DFT results

compound & space group & system & functional & remark & result \\
\hline
intermetallic Al$_{4}$Ca & I4/mmm & - & DFT-r2SCAN & not checked against measurements & squared Drude plasma energy (along a) 28.2 eV²; squared Drude plasma energy (along c) 9.06 eV² \\
interstitial H in amorphous Ga-Zn oxide (Ga:Zn = 5:1) & - & charge -1, as a hydroxyl whose O is bonded to Ga at 1.92 Å, Ga at 2.17 Å, with the next O 2.15 Å from H & DFT-r2SCAN & a learned potential made the glass; this method's wavenumbers just missed their lab check & harmonic O-H stretch wavenumber 3587 cm-1; O-H bond length 0.974 Å; Bader charge of H 0.57 e \\
Cl-doped Σ5 (001) twist grain boundary of bcc Mo & - & GB solute coverage = 1.01 atoms nm⁻² & RPBE & the same calculation in r2SCAN missed its lab check & segregation energy from its most stable site in bulk Mo (negative if bound) (most stable site) -1.79 eV \\
elementary step Al(N(CH$_{3}$)$_{2}$)I* → AlI* + N(CH$_{3}$)$_{2}$* over γ-TiAl(110) with Al termination & - & - & rev-vdW-DF2 & this method puts whole depositions too far uphill & reaction energy (each species adsorbed separately) 0.43 eV \\
diamond-cubic germanium & - & carbon on a lattice site, neutral charge state, defect density 1×10²⁰ cm⁻³ & HSE06 (partly with r2SCAN force constants) + T-matrix and Boltzmann transport & the same calculation in r2SCAN missed its lab check & lattice thermal conductivity at 200 K 76.0 W/(m K); lattice thermal conductivity at 400 K 39.1 W/(m K); lattice thermal conductivity at 600 K 26.4 W/(m K) \\
gas-phase reaction TaI5 + NH3 → TaI4(NH2) + HI & - & - & ωB97M(2)//PBE0-D3(BJ) & not checked against measurements & reaction enthalpy at 298 K 21.3 kJ/mol \\
α-cristobalite SiO$_{2}$(101) with 4.9 single Si-OH groups per nm² & - & reaction O-H* + SiMe2(NMe2)2 → O-SiMe(NMe2)2* + CH4 (first ligand exchange), cell cross-section 1.63 nm² parallel to the surface & transition-state theory on ωB97M-V//r2SCAN+rVV10 & r2SCAN+rVV10 missed its lab check on barriers & log10 of the rate constant of crossing the barrier in s⁻¹ (from the adsorbed state, 100 °C) -14.3; log10 of the rate constant of crossing the barrier in s⁻¹ (from the adsorbed state, 200 °C) -8.5; log10 of the rate constant of crossing the barrier in s⁻¹ (from the adsorbed state, 300 °C) -4.7; log10 of the rate constant of crossing the barrier in s⁻¹ (from the adsorbed state, 400 °C) -2.1 \\
free-standing wurtzite (P6_3mc) ZnO(10$\bar{1}$0) slab with 6 cation layers & - & -2% in-plane biaxial strain, unpassivated & r2SCAN+rVV10 & not checked against measurements & polar displacement in the film's middle as a share of the bulk's (along the bulk's direction) 101 %; polar displacement of the cations relative to the anions in the film's middle (in-plane magnitude) 0.585 Å; polar displacement of the cations relative to the anions in the film's middle (out-of-plane magnitude) 0.001 Å \\
amorphous indium gallium zinc oxide with an atomic ratio of In:Ga:Zn = 3:1:2 & - & In atom (bonded to 6 O; to 5 O without the defect; 3.35 Å from the defect) at an O vacancy (charge +2; the missing O was bonded to 2 In and 1 Zn; nearest metals Zn at 2.0 Å, In at 2.3 Å, In at 2.6 Å, Ga at 3.2 Å and Zn at 3.3 Å) & HSE06 on r2SCAN geometries & such values missed their lab check, which had only other elements; a learned potential made the glass & quadrupole coupling C_Q of ¹¹⁵In 312 MHz \\
α-AlF$_{3}$(01$\bar{1}$2) at the pentacoordinated surface site & - & reaction Al* + F* + HI(g) → AlI* + HF(g) at a top Al atom (originally bonded to 5 F), simulation cell with a 1.92 nm² cross-section parallel to the surface & HSE06-D3(BJ)//r2SCAN+rVV10 & not checked against measurements; a state may be metastable & reaction energy of the ligand's uptake 0.95 eV \\
amorphous InGaO_x (In/Ga = 1/1) & - & O atom (bonded to 2 In and 2 Ga; 3.58 Å from the defect) at an O vacancy holding two H (charge +2; as one H on metal and a hydroxyl; the missing O was bonded to 1 In and 2 Ga; nearest metals In at 2.0 Å, Ga at 2.2 Å, Ga at 2.2 Å, Ga at 3.2 Å and In at 3.3 Å) & DFT-r2SCAN & such values missed their lab check; a learned potential made the glass; the structure isn't a minimum in HSE06 & quadrupole coupling C_Q of ¹⁷O 4.06 MHz; field-gradient asymmetry η 0.53 \\
aqueous cleavage of the Si-O bond of Si(OH)2-O in the ring Si(OH)2O(Si(OH)2O) (a cluster model of strained SiO2) by F⁻ & - & extra explicit waters: 3, etchant: 1 M, mechanism: associative & PBE0-D3(BJ)/SMD//B3LYP-D4 & this method missed its lab check; the change with temperature is unreliable & log10 of the Eyring rate per bond in s⁻¹ (80 °C, 1 mol/L of etchant) 7.9 \\